Calculated properties

Crystal & Space group & System & Method & Average displacement of first-nearest-neighbor atoms away from the defect site [Å] & Largest atomic shift in the host crystal [Å] \\
\hline
ordered Sn$_{0.5}$Ge$_{0.25}$Si$_{0.25}$O$_2$ & P2 & Sn$_{\mathrm{Ge}}^{0}$ defect, supercell size: 48 atoms & DFT-r2SCAN & 0.117 & 0.154 \\
In$_2$Ga$_2$Al$_3$Sb$_7$ & Cm & V$_{\mathrm{In}}^{0}$ defect (site 1 of 2), supercell size: 42 atoms & DFT-r2SCAN & -0.412 & 0.501 \\